{"compound": "Cs₃Pu₄Br₁₂", "space_group": "Im3̄, #204", "method": "r2SCAN+U", "g(E_F) [per eV per atom]": 0.67}
{"compound": "GaTh5Se4", "space_group": "I4/m", "method": "r2SCAN+rVV10", "ΔH_f [eV/atom]": -1.53}
{"compound": "MgAg₇Zn₅", "space_group": "Imm2, #44", "method": "DFT-r2SCAN", "bare conduction-electron plasma energy E_p [eV]": 6.75, "lowest bare plasma energy over all polarisations [eV]": 6.38, "energy of the lowest-lying plasmon [eV]": 8.16, "plasmonic quality factor −ε_1/ε_2 at 633 nm": 1.0, "solar absorptance at zero transmittance [%]": 21, "visible light transmittance of a 10 nm film [%]": 21}
{"compound": "Au₇InGe₂", "space_group": "I4/mmm, #139", "method": "DFT-r2SCAN", "g(E_F) [per eV per atom]": 0.35}
{"compound": "BaCaLaSbO₆", "space_group": "P1̄, #2", "method": "DFT-HSE06", "calculated E_gap [eV]": 5.39}
{"compound": "PtInTeO₆", "space_group": "P4₂nm, #102", "method": "DFT-r2SCAN", "N_5d(E_F) of Pt in states/(eV·Pt atom)": 0.32, "N_5s(E_F) of In in states/(eV·In atom)": 0.026, "N_5p(E_F) of In in states/(eV·In atom)": 0.030, "N_5s(E_F) of Te in states/(eV·Te atom)": 0.26, "N_5p(E_F) of Te in states/(eV·Te atom)": 0.026, "N_2p(E_F) of O in states/(eV·O atom)": 0.11}
{"compound": "C₁₀H₁₀Br₂O₂", "space_group": "Cc, #9", "method": "r2SCAN+rVV10", "incompressibility [GPa]": 12}
{"compound": "Sc₃IrAu₂", "space_group": "P4/mmm, #123", "method": "DFT-r2SCAN", "resistivity × MFP, worst axis [×10⁻¹⁶ Ω m²]": 16.8}
{"compound": "Y₂Ru₃Zn", "space_group": "R3̄m, #166", "method": "DFT-r2SCAN", "magnetization M [μB/atom]": 0.29}
{"compound": "Ni15Al4Sn", "space_group": "P4/mmm", "method": "DFT-r2SCAN", "calculated E_gap [eV]": 0.00}
{"compound": "CdSnSBr₂", "space_group": "Cmcm, #63", "lab value": "CdSnSBr2 (orthorhombic): band gap = 2.72 eV", "method": "DFT-HSE06", "calculated E_gap [eV]": 2.98}
{"compound": "TiTa5C4", "space_group": "C2/m", "method": "DFT-r2SCAN", "remark": "metallic, and in good metals electrons carry most of the heat", "Pugh ratio (K/G)": 1.95, "v_l [km s⁻¹]": 5.82, "speed of sound (transverse waves) [km s⁻¹]": 3.21, "average sound speed v_avg [km s⁻¹]": 3.58, "Debye temperature θ_D [K]": 458, "glass limit of κ_lat [W/m-K]": 1.3}
{"compound": "CrNb₂Se₄", "space_group": "C2/m, #12", "method": "DFT-r2SCAN", "chromium 3d occupation number per atom": 4.8, "centre of gravity of the occupied Cr 3d states with respect to the Fermi energy [eV]": -2.33, "niobium 4d occupation number per atom": 4.2, "centre of gravity of the occupied Nb 4d states with respect to the Fermi energy [eV]": -2.57, "selenium 4p occupation number per atom": 4.5, "centre of gravity of the occupied Se 4p states with respect to the Fermi energy [eV]": -3.81}
{"compound": "Ba₄Au₉Al₁₃", "space_group": "P6̄m2, #187", "method": "DFT-r2SCAN", "first-neighbor distance r(Au–Al) [angstrom]": 2.57, "first-neighbor distance r(Ba–Au) [angstrom]": 3.33}
{"compound": "Ir₂Al₅", "space_group": "Cccm, #66", "method": "DFT-r2SCAN", "abs. cross section per particle volume (small sphere in water, 400–700 nm) [μm²/μm³]": 13, "abs. cross section per particle volume (small sphere in water, 700–1350 nm) [μm²/μm³]": 6.7}
{"compound": "ErPtSb", "space_group": "F-43m", "method": "r2SCAN shifted to the HSE06 gap", "α_direct at λ = 589 nm [per μm]": 25, "ideal solar cell efficiency η (thickness L = 0.5 μm, direct absorption) [%]": 21.0}